formula & space group & functional & result \\
\hline
Cu3TiO4 & C2/m & r2SCAN+U & heat of formation -1.64 eV per atom \\
T′-La2PdO4 & I4/mmm & DFT-r2SCAN & real part of the dielectric function at 633 nm 4.0; ε2 at 633 nm 1.0 \\
C6H8Cu2I2N2 & P-1 & r2SCAN+rVV10 & second-order elastic constant C45 4.0 GPa; second-order elastic constant C46 0.3 GPa; second-order elastic constant C56 0.1 GPa \\
ScNi2As2 & P4/nmm & DFT-r2SCAN & optical reflectivity R at 450 nm 46 %; optical reflectivity R at 550 nm 52 %; optical reflectivity R at 633 nm 60 %; optical reflectivity R at 650 nm 60 % \\
C6H18Cl2N2O4 & P1 & r2SCAN+rVV10 & electron band mass 6.80 m_e \\
SmMoO4Cl & C2/m & DFT-r2SCAN & EFG tensor eigenvalue Vzz for Mo 7.83 ×10²¹ V/m²; EFG asymmetry parameter η at the Mo site 0.16; magnitude of e²qQ/h at the Mo site 4.17 MHz; position of the highest-frequency peak in the molybdenum NQR spectrum 1.24 MHz; EFG tensor eigenvalue Vzz for Cl 3.48 ×10²¹ V/m²; EFG asymmetry parameter η at the Cl site 0.43 \\
BaCoZn2Ga & P4/mmm & DFT-r2SCAN & optical reflectivity R at 450 nm 52 %; optical reflectivity R at 550 nm 51 %; optical reflectivity R at 633 nm 50 %; optical reflectivity R at 650 nm 50 % \\
ScMgInSn & Pmmm & DFT-r2SCAN & bulk elastic modulus 63 GPa \\